Simulation summary

formula	symmetry	case	theory	theoretical electronic band gap [eV]	measured
AlB2-type hafnium diboride	No. 191	[11-20] axis strained uniaxially by +1.5%	DFT-HSE06	0.00	unstrained HfB2 (P6/mmm): band gap = 0 eV (a metal, no gap)
trigonal HfZr2SiC4	No. 156	+0.75% equibiaxial strain in (11-20)	DFT-r2SCAN	0.91	-
rhombohedral Sr2AuO2Br	No. 166	at the lattice parameters of Sr2AuO2Cl	DFT-HSE06	3.65	-
FeIr3	P4/mmm	+1.5% biaxial strain in the (001) plane	BEEF-vdW	0.00	-
orthorhombic ordered Rb0.5K0.5NaSe0.5S0.5	No. 44	-	ωB97X	7.51	-
tetragonal CsCl2	No. 139	-1.5% uniaxial deformation along [100], cell otherwise fixed	r2SCANh	3.25	-
AuC2N3	Cmcm	-	HSE06+D3	3.67	-
monoclinic HfReSn2S8	No. 12	-	r2SCAN+D3(BJ)	0.00	-
rhombohedral cadmium cyanamide (CdCN2)	No. 166	-	DFT-r2SCAN	2.77	-
cubic TiPdNiAl	No. 216	-	DFT-HSE06	0.00	-
tetragonal AuIn2SbTe2	No. 119	at the lattice parameters of AgIn2SbTe2	DFT-HSE06	0.00	-
orthorhombic Hf2ZrGeO8	No. 21	-	DFT-PBEsol	3.91	-
monoclinic VTaGe4	No. 12	-	HSE12s	0.00	-
monoclinic Pt2Cu2AsPS4	No. 8	under an applied pressure of 8 GPa	DFT-HSE06	0.73	-
orthorhombic WSi2C3	No. 44	[001] axis strained uniaxially by +0.75%	DFT-HSE06	0.00	-
rhombohedral Au3Ag2Sn	No. 155	-	DFT-r2SCAN	0.00	-
PdNiO2	R-3m	-0.5% biaxial strain in the (0001) plane	r2SCAN-L	0.00	-
Sc2GeTe	R3m	-	HSEsol	0.00	-
InAl2P2Bi	I-4m2	on the lattice of InAl2P2Sb	DFT-HSE06	1.21	-
trigonal PdAuNiSn2	No. 156	+0.5% equibiaxial strain in (10-10)	DFT-HSE06	0.00	-
trigonal MgAl2SnO6	No. 164	at the lattice parameters of MgGa2SnO6	HSE06+D3(BJ)	1.43	-
orthorhombic ordered Hf0.2Zr0.8	No. 71	+2% equibiaxial strain in (010)	DFT-PBEsol	0.00	-
C	Fd-3m	+2.4% uniaxial strain along [111]	GFN1-xTB (tight binding)	5.47	unstrained C (diamond, Fd-3m): band gap = 5.48 eV (298 K)
tetragonal hafnium oxide (HfO2)	No. 137	-	optB86b-vdW	4.64	HfO2 (phase not stated): band gap = 5.6 eV